Calculated properties

Within ωB97M-V//ωB97X-D3(BJ), gaseous Mo(CO)2(NH3) (name: amminedicarbonylmolybdenum) (remark: a ground state's spin is unsure) is found to have a Mo 4d share of the orbital emptied by vertical ionization of 79 %, a O 2p share of the orbital emptied by vertical ionization of 11 %, a C 2p share of the orbital emptied by vertical ionization of 8 % and a root-mean-square radius of the orbital emptied by vertical ionization of 1.6 Å.

Within r²SCAN+rVV10, the reaction Hf(NEtMe)4 → Hf(NEtMe)3* + NEtMe* (opening one of the surface's Si-Si bonds; Hf(NEtMe)4 = tetrakis(ethylmethylamido)hafnium) on dimerized Si(100)-(2×1) surface saturated with one H atom per dimer atom (simulation cell cross-section 1.18 nm²) (remark: crowded by its periodic images) is found to have a Hf-Si distance at the transition state (a bond that the reaction forms) of 3.04 Å, a N-Si distance at the transition state (a bond that the reaction forms) of 1.88 Å, a Hf-N distance at the transition state (a bond that the reaction breaks) of 2.50 Å, a Si-Si distance at the transition state (a bond that the reaction breaks) of 2.91 Å and a lower bound on the transition state's imaginary frequency of 55 cm-1.

Within r²SCAN+rVV10, 6-atom Ru nucleus on a Pt(111) substrate (minimum-energy surface-parallel geometry) (remark: the program warned about an electronic state) is found to have a shortest Ru-Ru distance within the cluster of 2.48 Å, a shortest distance to a surface Pt atom of 2.56 Å, a net Bader charge on the cluster of 1.46 e, a net Hirshfeld spin moment on the cluster of 1.4 μB and an adhesion energy against the free cluster frozen in this shape (positive if bound) of 16.95 eV.

The band of the Si-O stretch of OH bonded to Hf and Si (mixed with the motion of the slab's own bonds; one mode per cell) at the reacting site after the step Hf-O-H* + HfCl4 → Hf-O-HfCl3* + HCl (earlier: HfCl4 binds at O-H and loses Cl as HCl, then H2O replaces the grafted group's Cl with OH, releasing HCl (three times)) on (101)-oriented alpha-cristobalite SiO2 with 4.9 Q3 Si-OH surface sites per nm² (supercell cross-section 1.6 nm²) was studied in DFT-PBEsol (remark: such values missed their lab check in r2SCAN+rVV10; the product may have lower forms; less sure, as it couples to atoms that were held), where its harmonic wavenumber equals 803 cm-1.

Within ωB97M-V/C-PCM//B3LYP-D4, the aqueous reaction of HF with SiF3-OB(OH)2 (a model cluster for borosilicate glass) that breaks the Si–O bond (microsolvated by 3 extra waters, 1 mol/L etchant, associative route) (remark: this method missed its lab check) is found to have a Gibbs energy of the fourth transition state relative to the separated reactants (Si-O breaks, 25 °C) of 18.4 kJ/mol and a Gibbs energy of the product complex relative to the separated reactants (25 °C) of 1.8 kJ/mol.

Within r²SCAN+rVV10, a surface Zn atom (bonded to 3 O and 2 F; 1.1 Å below the surface's top heavy atom; one of 6 alike) of fluorinated wurtzite ZnO(0001), with 5.6 bridging F per nm² (remark: the slab has an unscreened polarization field) is found to have a shortest bond length Zn-O of 1.98 Å, a longest bond length Zn-O of 2.04 Å and a bond length Zn-F of 2.18 Å.

the decomposition of chemisorbed or physisorbed Ti(NH3)Br2 to surface-bound Ti(NH3)Br and Br on N/Ti-terminated TiN(100) was studied in rev-vdW-DF2 (remark: this method puts whole depositions too far uphill), where its reaction energy (each species adsorbed separately) equals 1.03 eV.

Within DFT-r2SCAN, an O atom (bonded to 3 Ga; 3.27 Å from the defect) at an O vacancy holding two H (charge +2; as one H on metal and a hydroxyl; the missing O was bonded to 3 Ga; nearest metals Ga at 1.6 Å, Ga at 2.0 Å, Ga at 2.3 Å, Zn at 3.1 Å and Ga at 3.2 Å) in non-crystalline Ga-Zn oxide of metal composition Ga:Zn = 2:1 (remark: such values missed their lab check; a learned potential made the glass) is found to have a quadrupole coupling C_Q of ¹⁷O of 4.97 MHz and a field-gradient asymmetry η of 0.41.

A C atom (bonded to 3 H and C; one of 4 alike) of intact adsorbed SiH3(NiPr2) on pristine copper (111) substrate (surface coverage 1.14 nm⁻²) was studied in r²SCAN ΔSCF on r²SCAN+rVV10 geometries (remark: not checked against measurements; at best metastable, as a reacted form is lower; the hole is probably overscreened in this small cell), where its core-level C 1s binding-energy shift (relative to C bonded to 3 H and C in gaseous SiH3(NiPr2), after adding the adsorbate-free surface's work function) equals -0.91 eV and its final-state (screening) part of the C 1s shift (relative to C bonded to 3 H and C in gaseous SiH3(NiPr2), after adding the adsorbate-free surface's work function) equals -1.91 eV.

Within r²SCAN+rVV10, an M-phase (P21/c) HfO2 (011) film with 7 layers of metal ions and vacuum on both sides (without adsorbed species) (remark: the same calculation in HSE06 missed its lab check; the k-mesh can miss a band edge) is found to have an ionisation energy (from the bulk band edge, face with the higher vacuum level) of 6.86 eV and an ionisation energy (from the bulk band edge, face with the lower vacuum level) of 6.37 eV.

Within rev-vdW-DF2, skutterudite iridium triphosphide is found to have a shortest Ir-P distance of 2.360 Å and a shortest P-P distance of 2.255 Å.

polar orthorhombic (Pca21) ZrO2 with Ga on 3.12% of the cation sites and F on 1.56% of the anion sites (stress-free, one quasi-random Zr31GaO63F cell, uniform polarization reversal with oxygen crossing the cation planes, through Pbcm) was studied in r²SCAN+rVV10, where its volume per cation site (at the transition state) equals 32.98 Å³ and its calculated band gap (at the transition state) equals 4.46 eV.

The band of the rock of CH3 bonded to Si (mixed with the bend of OH bonded to two Al; the 2nd highest in wavenumber of 3 such; 2 modes per cell) at the reacting site after the step O-H* + SiMe3Cl → O-SiMe3* + HCl on hydroxyl-covered (0001) face of alpha-Al2O3 with 15.3 bridged OH groups/nm² (supercell cross-section 1.4 nm²) was studied in r²SCAN+rVV10 (remark: such values missed their lab check in r2SCAN+rVV10; the product may have lower forms), where its harmonic wavenumber (intensity-weighted mean) equals 765 cm-1.

Within scalar-relativistic Hartree-Fock, an isolated pair of neutral Sr and Tc atoms (lowest electronic state found, spin-unrestricted) (remark: unlike r2SCAN's) is found to have a net number of unpaired spins (0.35 Å apart) of 3, a net number of unpaired spins (1.8 Å apart) of 3 and a net number of unpaired spins (2.4 Å apart) of 5.

Within HSE06 band edges on the r²SCAN+rVV10 line-up, a ferroelectric o-phase (Pca21) Hf0.5Zr0.5O2 (001) layer between two grounded Au (111) contacts (ferroelectric: ordered alloy, 8 cation layers, single domain, electrodes: FCC Au strained to the ferroelectric, interfaces: abrupt, polarization reference: cubic fluorite) (remark: this method missed its lab check; an electrode reconstructed) is found to have an electron barrier (interface that the polarization points away from) of 3.30 eV, an electron barrier (interface that the polarization points toward) of 3.28 eV, a hole barrier (interface that the polarization points away from) of 2.53 eV and a hole barrier (interface that the polarization points toward) of 2.55 eV.

SiHBr2 adsorbed on Si/Ti-terminated C54-TiSi2(131) (axes a < b < c) was studied in rev-vdW-DF2 (remark: some starts fell apart, so it may be short-lived), where its net Bader charge on the adsorbate equals -0.77 e, its work function change on adsorption (one adsorbate per 1.11 nm²) equals 0.28 eV and its highest harmonic wavenumber of the adsorbate equals 2076 cm-1.